RPBE//rev-vdW-DF2 run on dissociation of adsorbed SiH4 into adsorbed SiH3 and H on Br-precovered Mo(110) (3.6 Br atoms per nm²), A = 1.12 nm² (remark: an adsorbed state may be short-lived) finished: reverse activation energy relative to the separately adsorbed products = 0.56 eV